DFT results

formula & symmetry & system & method & remark & result \\
\hline
β-Si3N4(0001) with 6.0 NH2 and 6.0 NH per nm² & - & N atom (in a molecule with no bond to the surface; bonded to 2 C and Ta; one of 3 alike) of intact adsorbed Ta(NtBu)(NEt2)3, coverage 0.67 per nm² & PBEsol ΔSCF on r²SCAN+rVV10 geometries & not checked against measurements & ΔBE(N 1s) relative to N coordinated to 2 C and one Ta in gaseous Ta(NtBu)(NEt2)3 -0.80 eV \\
one Cl atom on free-standing monolayer h-BN with a single B vacancy whose 3 rim atoms are replaced by O & - & where it lands & RPBE-D3(0) on r²SCAN+rVV10 geometries & - & total spin magnetic moment 1 μ_B \\
Mo(NH₃)Cl₅* decomposition to Mo(NH₂)Cl₅* + H* over Mo/N-terminated β-Mo₂N(001) & - & - & harmonic transition-state theory on optB88-vdW//rev-vdW-DF2 & the same calculation in rev-vdW-DF2 missed its lab check on barriers; the path may rise further; only an estimate, as no saddle converged & log10 of the forward rate coefficient in s⁻¹ at 200 °C 4.8; log10 of the forward rate coefficient in s⁻¹ at 300 °C 6.1; log10 of the forward rate coefficient in s⁻¹ at 400 °C 7.1; log10(k_rev/s⁻¹) at 300 °C, per site at unit coverages 7.3 \\
titanium mononitride & Fm3̄m & pulled along [111] under a steady isostatic pressure of 8 GPa, otherwise free to deform, stress and strain zeroed after pressurization & r2SCAN & past the first instability in r2SCAN & lowest normal-mode frequency of a small supercell at tensile strain ε = 17.5% (centre-of-mass translations omitted, negative for an unstable mode) -0.33 THz \\
In-Ga-O in the amorphous phase (In:Ga at. ratio 1:2) & - & Ga atom (bonded to 4 O; 3.88 Å from the defect) at an O vacancy (charge 0; the missing O was bonded to 3 Ga; nearest metals Ga at 1.5 Å, In at 2.2 Å, Ga at 2.8 Å, Ga at 2.9 Å and Ga at 3.4 Å) & r2SCAN & not checked against measurements; a learned potential made the glass; with the core hole its sign may differ & ΔE_B(Ga 1s, initial state) with respect to the pristine-film Ga average -0.35 eV; initial-state Ga 1s core-level shift (CLS) from the same atom's binding energy in the pristine structure -0.17 eV \\
(Ca, Hf) co-doped layered hexagonal GaN with 16.7% Ca and 16.7% Hf on the cation sites, layers held flat & - & ε_xx = ε_yy = +2% referred to the wurtzite phase's (0001) plane, one SQS realization, Ga₃₂Ca₈Hf₈N₄₈ & HSE06 on r²SCAN+rVV10 geometries & this method missed its lab check & calculated energy gap (counting any defect levels) 2.5 eV \\
a-Ga₂O₃ & - & Ga atom (bonded to 4 O; 3.40 Å from the defect) at interstitial H (charge -1; as a hydroxyl; nearest metals Ga at 2.4 Å, Ga at 2.5 Å, Ga at 2.8 Å, Ga at 3.0 Å and Ga at 3.0 Å) & r2SCAN & not checked against measurements; a learned potential made the glass; metals trap two of the electrons; includes a lasting rearrangement of the glass; without the cell's charged background, about 0.2 eV higher per unit of positive charge; with the core hole its sign may differ & ΔE_B(Ga 1s, initial state) with respect to the pristine-film Ga average 0.30 eV; initial-state Ga 1s core-level shift (CLS) from the same atom's binding energy in the pristine structure -0.06 eV \\
In-Ga-O in the amorphous phase (In:Ga at. ratio 2:1) & - & O atom (bonded to 3 In; 3.39 Å from the defect) at an O vacancy holding one H (charge -1; as H on metal; the missing O was bonded to 1 In and 2 Ga; nearest metals In at 1.5 Å, Ga at 2.1 Å, Ga at 2.1 Å, In at 3.2 Å and Ga at 3.4 Å) & r2SCAN & such values missed their lab check; a learned potential made the glass; the structure isn't a minimum in HSE06; it may ionize in a larger cell; metals trap two of the electrons, and in HSE06 such forms are almost never as stable as charge +1 & C_Q(¹⁷O) 5.38 MHz; electric field gradient asymmetry parameter 0.30 \\
polar o-phase (Pca21) HfO₂ (011) film with 12 layers of metal ions and vacuum on both sides & - & polar axis: c, adsorbates: none & one-shot HSE06 on r²SCAN+rVV10 orbitals and geometries & not checked against measurements; it may have no barrier to the lower form; only metastable; the k-mesh can miss a band edge & EA (bulk band edge, positive polar face) -0.84 eV \\
aqueous-phase oxidation of In(OH)₂(H₂O)-AsH₂ (a model cluster for InAs) with Br₂ at the In-As bond & - & stepwise oxidation mechanism, 3 additional explicit waters, etchant concentration 1 mol/L & ωB97M-V/SMD//B3LYP-D4 & this method missed its lab check; no saddle was found, so a constrained structure stands in for it; includes the metal's uptake of water; the metal may hold too few waters & ΔG_TS1 vs. separate reactants (As-Br forms, Br-Br breaks, 25 °C) 4.7 kJ/mol \\
CN adsorbed on Ru/Si-terminated CsCl-type RuSi(110) precovered with 14.4 Si per nm² & - & supercell area of 0.97 nm² & rev-vdW-DF2 & this method missed its lab check on clean surfaces; the surface itself rearranges; an adsorbed state may be short-lived & E_form (ref. CH₄(g), NH₃(g), H₂(g)) 2.62 eV; adsorption energy penalty vs. the clean surface (positive = weaker binding) 0.00 eV \\
amorphous Al₂O₃ sandwiched between W(110) electrodes with 6.2 additional O atoms/nm² & - & W atom (bonded to 2 O at 2.10 to 2.17 Å and 7 W at 2.64 to 3.19 Å; bonded to the added O; in the electrode's outer plane) at interstitial O (1.4 Å outside the electrode's outer plane) in a stack & r2SCAN & one small model of the interface; the stack has a lower, rebuilt form & ground-state Bader charge of W 0.52 e \\